Simulation summary

As2 In3 P1 Te3 Zn3 in Cm
functional: HSE
calculated electronic band gap: 1.0 eV

Al3 In1 P3 Sb1 in Amm2
functional: SOGGA
cell volume per atom: 23 Å3/atom

Cr3N2 in R-3m
functional: r²SCAN
remark: without LO-TO splitting
highest-frequency Γ mode without LO–TO splitting: 557 cm⁻¹

γ-gallium(II) selenide, uniaxially strained by +1.6% along [11-20]
functional: rVV10
lowest zone-center optical phonon frequency (negative if imaginary): 54.12 cm⁻¹

CaZnSn intermetallic in P63/mmc
functional: r²SCAN
density of states within about 0.2 eV of the Fermi energy: 0.170 states/eV per atom
polarization-averaged intraband plasma energy: 1.506 eV
intraband plasma energy for polarisation parallel to the basal plane: 1.786 eV
ħω_p,c: 0.647 eV
directionally averaged resistivity–mean free path product: 131.1 10⁻¹⁶ Ω m²
resistivity–mean free path product in the basal plane: 96.32 10⁻¹⁶ Ω m²

Ag2 O4 Si1 Zn1 in Pc, biaxially strained by -1.5% in the (001) plane
functional: rVV10
calculated Eg (direct): 0.644 eV

Hg2PtCu3 intermetallic in P-3m1
functional: GGA-PBEsol
formation enthalpy: 0.0 eV/atom

barium palladium telluride (BaPdTe) in P-6m2
functional: PET-MAD-S 1.6 (machine-learned potential)
bulk modulus: 58 GPa

ordered In0.8Al0.2P in I-4m2
functional: revTPSS
electron effective mass m*: 0.09 mₑ

In4BiSb3 in P-43m, +2.4% uniaxial strain along [001]
functional: MACE-MPA-0 (machine-learned potential)
remark: without LO-TO splitting
highest-frequency Γ mode without LO–TO splitting: 168 cm⁻¹

Ba1 Mg1 Na2 O8 V2 in P-3
functional: r²SCAN
formation enthalpy: -2.8 eV/atom

V5Ni intermetallic in Cmmm
functional: SevenNet-l3i5 (machine-learned potential)
lowest zone-center optical phonon frequency (negative if imaginary): -64.24 cm⁻¹

MgTi5 intermetallic in P-6m2, at p = 10 GPa
functional: HSE03
density of states within about 0.2 eV of the Fermi energy: 0.580 states/eV per atom

Ga2 In1 Pd3 Rh3 Zn3 in Cmm2
functional: r²SCAN
a: 4.372 Å
b lattice parameter: 13.12 Å
unit cell dimension c: 5.973 Å
ρ: 10.45 g/cm³
mean nearest-neighbor separation: 2.595 Å
shortest Ga nearest-neighbour distance: 2.556 Å

copper aluminum sulfide (Cu3AlS4) in I-42m
functional: GGA-PBEsol
lowest zone-center optical phonon frequency (negative if imaginary): 93.09 cm⁻¹
phonon contribution to the basal-plane electrical resistivity at room temperature: 34.28 μΩ·cm
phonon contribution to the c-axis resistivity at room temperature: 34.67 μΩ·cm
e-ph coupling constant: 0.412
electronic mean free path ℓ at room temperature: 5.276 nm

Pd3CuGa2 intermetallic in P4/mmm
functional: LDA
calculated electronic band gap: 0.0 eV